First-principles data

Hf2TaGe2 (P4/mbm) by BEEF-vdW → electronic density of states near the Fermi level (within about 0.2 eV) 0.395 states/eV per atom
YNi2 (Fd-3m) by MGGAC → electronic density of states near the Fermi level (within about 0.2 eV) 0.458 states/eV per atom
ZrAgZn (P-62m) by LDA → electronic density of states near the Fermi level (within about 0.2 eV) 0.795 states/eV per atom
CoAu2CuSn4 (P3m1) by HISS → electronic density of states near the Fermi level (within about 0.2 eV) 0.316 states/eV per atom
Sc4Ir3 (R-3m), -1% [11-20] uniaxial strain by PBEsol → electronic density of states near the Fermi level (within about 0.2 eV) 0.568 states/eV per atom, total energy per atom referenced to zero strain 0.757 meV per atom, axial stress under uniaxial loading (tensile positive) -1.359 GPa
RuNi3 (Pm-3m), fixed RuPd3 cell by LDA (VWN) → electronic density of states near the Fermi level (within about 0.2 eV) 1.706 states/eV per atom, ⟨vF⟩ 1.997 10⁵ m/s, near-EF spin polarization -49.01 %, largest atomic spin magnetic moment 1.538 μ_B
Fe2CoNiB4 (Amm2), +1% (010) biaxial strain, out-of-plane dimension fixed by r2SCAN → electronic density of states near the Fermi level (within about 0.2 eV) 0.366 states/eV per atom, near-EF spin polarization 29.17 %, largest atomic spin magnetic moment 1.324 μ_B
RePd5 (Cmmm), (001)-plane biaxial strain: -2.4% by r2SCAN → electronic density of states near the Fermi level (within about 0.2 eV) 0.921 states/eV per atom, total energy per atom referenced to zero strain 16.76 meV per atom, direction-averaged in-plane stress σip (positive for tension) -7.795 GPa